compound & functional & shortest N–Cu bond length between adsorbate and surface [Å] & adsorbate C–H bond length [Å] & adsorbate C–N bond length [Å] & adsorbate N–H bond length [Å] \\
\hline
CH$_3$NH$_2$(ads) on Cu(111) & rev-vdW-DF2 & 2.11 & 1.10 & 1.48 & 1.03 \\